Simulation summary

Task: estimate the r2SCAN result for Rh3K2S6 in P-31m, trigonal.
Answer: spin polarisation of the current, negative for the minority spin 0.0 %, lowest plasma frequency of any direction 1.24 eV, highest plasma frequency of any direction 1.71 eV, resistivity times mean free path 35.0 10⁻¹⁶ Ω m², resistivity times mean free path, along the best axis 30.7 10⁻¹⁶ Ω m² and resistivity times mean free path, along the worst axis 48.8 10⁻¹⁶ Ω m²

Task: estimate the r2SCAN result for InTh2 in I4/mcm, tetragonal.
Answer: spin polarisation of the current, negative for the minority spin 0.0 %, lowest plasma frequency of any direction 3.03 eV, highest plasma frequency of any direction 3.98 eV, resistivity times mean free path 19.2 10⁻¹⁶ Ω m², resistivity times mean free path, along the best axis 14.4 10⁻¹⁶ Ω m² and resistivity times mean free path, along the worst axis 23.0 10⁻¹⁶ Ω m²